compound	system	theory	remark	result
oxygen vacancy near the GeO2/Ge(001) interface	5.1 Å into the amorphous GeO2 from interface 2, total charge 0, reaction: Ge-Ge + HF → Ge-F + H-Ge	HISS	one path at one site in one model; may include a change elsewhere in the stack; not checked against measurements	IS energy referenced to the separated reactants, neutral site and gas-phase HF -0.38 eV; transition-state energy, E_TS, with the bare neutral site and HF in the gas phase as the energy zero 0.78 eV; energy of the final state with respect to the neutral site plus free HF -1.56 eV
regular Si-O bond near the interface of an amorphous SiO2 film on β-Ga2O3(-201)	1.7 Å into the amorphous SiO2 from interface 1, total charge 0, reaction: Si-O + HF → Si-F + H-O	r²SCAN	one path at one site in one model; the bonds that change differ from those named; an end point may not be fully relaxed; the reactants have a lower arrangement; not checked against measurements	IS energy referenced to the separated reactants, neutral site and gas-phase HF -0.10 eV
a regular Si-N bond near the interface of nitrided SiO2 on the polar faces of 4H-SiC	1.6 Å into the amorphous SiO2 from interface 1, the Si face, (0001), of 4H-SiC against nitrided SiO2, total charge 0, reaction: Si-N + HF → Si-F + H-N	HSE06	one path at one site in one model; may include a change elsewhere in the stack; not checked against measurements	IS energy referenced to the separated reactants, neutral site and gas-phase HF -0.19 eV; transition-state energy, E_TS, with the bare neutral site and HF in the gas phase as the energy zero 1.07 eV; energy of the final state with respect to the neutral site plus free HF -0.25 eV
near-interface V_O, SiO2 on the polar faces of GaN	6.1 Å into the amorphous SiO2 from interface 1, the Ga face, (0001), of GaN against SiO2, total charge 0, reaction: Si-Si + HF → Si-F + H-Si	r²SCAN+rVV10	one path at one site in one model; may include a change elsewhere in the stack; not checked against measurements	IS energy referenced to the separated reactants, neutral site and gas-phase HF -0.39 eV; transition-state energy, E_TS, with the bare neutral site and HF in the gas phase as the energy zero 0.71 eV; energy of the final state with respect to the neutral site plus free HF -3.25 eV
normal As-As bond close to the interface between Al2O3 and the As-terminated GaAs(001) surface	1.0 Å into the GaAs from interface 1, the upper As-terminated (001) face of GaAs against Al2O3, total charge 0, reaction: among the atoms of As-As + HF, a step that breaks As-H and forms As-H	HISS	one path at one site in one model; not checked against measurements	IS energy referenced to the separated reactants, neutral site and gas-phase HF -2.12 eV; energy of the final state with respect to the neutral site plus free HF -1.53 eV
an O vacancy near the interface of orthorhombic Hf0.5Zr0.5O2(100) on amorphous SiO2	5.0 Å into the amorphous SiO2 from interface 1, total charge 0, reaction: Si-Si + HF → Si-F + H-Si	HISS	one path at one site in one model; may include a change elsewhere in the stack; not checked against measurements	IS energy referenced to the separated reactants, neutral site and gas-phase HF -0.29 eV; transition-state energy, E_TS, with the bare neutral site and HF in the gas phase as the energy zero 1.24 eV; energy of the final state with respect to the neutral site plus free HF -1.97 eV
regular Si-Ge bond near the interface of SiO2 on Ge(001)	0.2 Å into the amorphous SiO2 from interface 2, total charge 0, reaction: Si-Ge + HF → Si-F + H-Ge	HISS	one path at one site in one model; an end point may not be fully relaxed; the path dips below its start; not checked against measurements	IS energy referenced to the separated reactants, neutral site and gas-phase HF -0.11 eV